HSE06 on r²SCAN geometries gives a Zn atom (bonded to 4 O; 3.43 Å from the defect) at an O vacancy (charge 0; the missing O was bonded to 2 In, 1 Ga and 1 Zn; nearest metals Ga at 1.7 Å, In at 2.1 Å, In at 2.4 Å, Zn at 2.7 Å and Zn at 2.9 Å) in amorphous In-Ga-Zn oxide (In:Ga:Zn = 2:1:3) (remark: such values missed their lab check; a learned potential made the glass; it may ionize in a larger cell) a quadrupole coupling C_Q of ⁶⁷Zn of 21.5 MHz.
LAK on r²SCAN geometries gives a Zn atom (bonded to 5 O; 3.74 Å from the defect) at interstitial H (charge -1; as a hydroxyl; nearest metals Zn at 2.4 Å, Zn at 2.4 Å, Zn at 2.6 Å, Ga at 2.7 Å and Ga at 2.8 Å) in amorphous 1:3:6 indium-gallium-zinc oxide (remark: such values missed their lab check; a learned potential made the glass; metals trap two of the electrons, and in HSE06 such forms are almost never as stable as charge +1; includes a lasting rearrangement of the glass) a quadrupole coupling C_Q of ⁶⁷Zn of 11.3 MHz.
r2SCAN gives a Zn atom (bonded to 4 O; 2.55 Å from the defect) at an O vacancy holding two H (charge +2; as one H on metal and a hydroxyl; the missing O was bonded to 2 In and 1 Ga; nearest metals Ga at 1.7 Å, In at 2.1 Å, Zn at 3.2 Å, In at 3.3 Å and Zn at 3.4 Å) in amorphous In-Ga-Zn oxide (In:Ga:Zn = 5:1:6) (remark: such values missed their lab check; a learned potential made the glass) a quadrupole coupling C_Q of ⁶⁷Zn of 11.7 MHz and a field-gradient asymmetry η of 0.52.
LAK on r²SCAN geometries predicts that a Zn atom (bonded to 3 O; to 4 O without the defect; 2.14 Å from the defect) at an O vacancy (charge 0; the missing O was bonded to 1 In and 3 Zn; nearest metals In at 1.4 Å, Zn at 1.7 Å, Zn at 2.1 Å, Zn at 2.4 Å and Ga at 3.7 Å) in a-InGaZnO4 (cooling rate 270 K/ps) (remark: such values missed their lab check; a learned potential made the glass) has a quadrupole coupling C_Q of ⁶⁷Zn of 41.2 MHz.
r2SCAN predicts that a Zn atom (bonded to 4 O; 3.96 Å from the defect) at an O vacancy (charge 0; the missing O was bonded to 3 Ga; nearest metals Ga at 1.4 Å, Ga at 1.7 Å, Ga at 1.9 Å, Zn at 3.5 Å and Zn at 3.5 Å) in amorphous 1:3:2 indium-gallium-zinc oxide (remark: such values missed their lab check; a learned potential made the glass) has a quadrupole coupling C_Q of ⁶⁷Zn of -11.7 MHz and a field-gradient asymmetry η of 0.68.
HSE06 on r²SCAN geometries predicts that a Zn atom (bonded to 5 O; to 4 O without the defect; 3.43 Å from the defect) at an O vacancy holding one H (charge +1; as H on metal; the missing O was bonded to 1 In, 1 Ga and 2 Zn; nearest metals Ga at 1.7 Å, In at 2.2 Å, Zn at 2.9 Å, Zn at 3.0 Å and Zn at 3.0 Å) in amorphous 3:1:2 indium-gallium-zinc oxide (remark: such values missed their lab check; a learned potential made the glass; includes a lasting rearrangement of the glass) has a quadrupole coupling C_Q of ⁶⁷Zn of -23.6 MHz.
r²SCAN with semicore states gives a Zn atom (bonded to 5 O at 1.96 to 2.27 Å) in amorphous In-Ga-Zn oxide (In:Ga:Zn = 1:2:1) (defect-free, quenched sample 3) (remark: such values missed their lab check; a learned potential made the glass; the sign means little, as η is near 1) a quadrupole coupling C_Q of ⁶⁷Zn of 16.4 MHz.
r2SCAN gives a Zn atom (bonded to 5 O; 2.76 Å from the defect) at interstitial H (charge +1; as a hydroxyl; nearest metals Ga at 2.4 Å, In at 2.5 Å, Zn at 2.8 Å, Ga at 2.9 Å and In at 3.4 Å) in amorphous 2:2:1 indium-gallium-zinc oxide (remark: such values missed their lab check; a learned potential made the glass) a quadrupole coupling C_Q of ⁶⁷Zn of -21.3 MHz and a field-gradient asymmetry η of 0.74.
HSE06 on r²SCAN geometries gives a Zn atom (bonded to 4 O at 1.97 to 2.09 Å) in amorphous 1:1:2 indium-gallium-zinc oxide (non-defective cell, melt-quench realization 2) (remark: such values missed their lab check; a learned potential made the glass) a quadrupole coupling C_Q of ⁶⁷Zn of -21.3 MHz.
r2SCAN gives a Zn atom (bonded to 4 O at 1.90 to 2.04 Å) (the lower in coupling of 2 such) in amorphous In-Ga-Zn oxide (In:Ga:Zn = 1:1:4) (defect-free, quenched sample 1) (remark: such values missed their lab check; a learned potential made the glass) a quadrupole coupling C_Q of ⁶⁷Zn of -18.2 MHz and a field-gradient asymmetry η of 0.87.
r2SCAN predicts that a Zn atom (bonded to 3 O; 2.77 Å from the defect) at interstitial H (charge +1; as a hydroxyl; nearest metals Zn at 2.4 Å, Zn at 2.4 Å, Zn at 2.6 Å, Zn at 2.8 Å and Zn at 2.8 Å) in amorphous Ga-Zn-O with Ga:Zn = 1:5 (remark: such values missed their lab check; a learned potential made the glass; includes a lasting rearrangement of the glass) has a quadrupole coupling C_Q of ⁶⁷Zn of 55.2 MHz and a field-gradient asymmetry η of 0.32.
HSE06 on r²SCAN geometries gives a Zn atom (bonded to 5 O; to 4 O without the defect; 2.14 Å from the defect) at interstitial H (charge -1; as a hydroxyl; nearest metals Zn at 2.2 Å, Zn at 2.4 Å, In at 2.6 Å, In at 2.6 Å and In at 2.7 Å) in amorphous In-Zn-O with In:Zn = 1:1 (remark: such values missed their lab check; a learned potential made the glass; metals trap two of the electrons, and in HSE06 such forms are almost never as stable as charge +1; includes a lasting rearrangement of the glass) a quadrupole coupling C_Q of ⁶⁷Zn of 15.2 MHz.
HSE06 on r²SCAN geometries predicts that a Zn atom (bonded to 4 O; 3.86 Å from the defect) at an O vacancy (charge 0; the missing O was bonded to 3 In and 1 Ga; nearest metals Ga at 1.6 Å, In at 1.9 Å, In at 2.4 Å, In at 2.4 Å and Ga at 3.5 Å) in amorphous In-Ga-Zn oxide (In:Ga:Zn = 2:1:2) (remark: such values missed their lab check; a learned potential made the glass) has a quadrupole coupling C_Q of ⁶⁷Zn of 11.6 MHz.
HSE06 on r²SCAN geometries predicts that a Zn atom (bonded to 4 O; 2.95 Å from the defect) at an O vacancy (charge 0; the missing O was bonded to 4 Zn; nearest metals Zn at 1.7 Å, Zn at 1.9 Å, Zn at 2.1 Å, Zn at 2.8 Å and Zn at 2.9 Å) in amorphous In-Zn oxide (In:Zn = 1:5) (remark: such values missed their lab check; a learned potential made the glass; it may ionize in a larger cell) has a quadrupole coupling C_Q of ⁶⁷Zn of 16.2 MHz.
LAK on r²SCAN geometries predicts that a Zn atom (bonded to 4 O; 3.90 Å from the defect) at an O vacancy (charge 0; the missing O was bonded to 2 In and 2 Zn; nearest metals Zn at 1.6 Å, Zn at 1.9 Å, In at 2.1 Å, In at 2.5 Å and Ga at 3.4 Å) in amorphous In-Ga-Zn oxide (In:Ga:Zn = 2:1:1) (remark: such values missed their lab check; a learned potential made the glass) has a quadrupole coupling C_Q of ⁶⁷Zn of 14.4 MHz.
LAK on r²SCAN geometries predicts that a Zn atom (neighbours O at 1.95, 1.95 and 2.00 Å; H at 1.58 Å; nearest metal Zn at 2.83 Å; 1.58 Å from the defect) at an O vacancy holding two H (charge 0; as two H on metals; the missing O was bonded to 1 In and 3 Zn; nearest metals Zn at 1.9 Å, Zn at 2.1 Å, Zn at 2.2 Å, In at 2.3 Å and Zn at 3.0 Å) in amorphous In-Zn-O with In:Zn = 1:3 (remark: such values missed their lab check; a learned potential made the glass; the sign means little, as η is near 1) has a quadrupole coupling C_Q of ⁶⁷Zn of 18.9 MHz and a field-gradient asymmetry η of 0.96.
HSE06 on r²SCAN geometries predicts that a Zn atom (bonded to 4 O; 3.77 Å from the defect) at an O vacancy holding two H (charge 0; as two H on metals; the missing O was bonded to 4 In; nearest metals In at 2.3 Å, In at 2.6 Å, In at 2.6 Å, In at 2.8 Å and Zn at 3.0 Å) in amorphous In-Zn-O with In:Zn = 1:2 (remark: such values missed their lab check; a learned potential made the glass) has a quadrupole coupling C_Q of ⁶⁷Zn of -13.1 MHz.